Li3CoNi3Al7 [R3m]; r2SCAN, with faces that a learned potential relaxed and DFT didn't; energy of formation of a 5 nm nanocrystal based on surface slabs optimised with an ML potential instead of DFT: -0.315 eV atom⁻¹